{"compound": "perovskite-type RbNbO3", "space_group": "Amm2", "method": "r²SCAN", "compression modulus [GPa]": 94}
{"compound": "GaBN2", "space_group": "I-42d", "method": "GGA-PBE", "compression modulus [GPa]": 253}
{"compound": "AlGeSbO6", "space_group": "P312", "method": "r²SCAN", "compression modulus [GPa]": 215}
{"compound": "Cr3Si-type Nb3Si", "method": "r²SCAN", "compression modulus [GPa]": 185}
{"compound": "Bi1 Cs1 In1 Sb1", "space_group": "Pc", "method": "r2SCAN+rVV10", "compression modulus [GPa]": 20}
{"compound": "Cs1 Ga2 Gd1 Pt4", "space_group": "P-6m2", "method": "r²SCAN", "compression modulus [GPa]": 65}
{"compound": "C1 Ca2 Cr2 Ge2", "space_group": "I4/mmm", "method": "r2SCAN+rVV10", "compression modulus [GPa]": 82}
{"compound": "SnRuSe", "space_group": "Pmn21", "method": "r²SCAN", "compression modulus [GPa]": 122}
{"compound": "Eu1 In1 Zn1", "space_group": "P63/mmc", "method": "r²SCAN", "compression modulus [GPa]": 44}
{"compound": "IrZn", "space_group": "P63/mmc", "method": "r²SCAN", "compression modulus [GPa]": 232}
{"compound": "Pb2YSbO6", "space_group": "C2/c", "method": "r²SCAN", "compression modulus [GPa]": 118}
{"compound": "alpha-quartz-type GaAsO4", "space_group": "P3121", "method": "r2SCAN+rVV10", "compression modulus [GPa]": 40}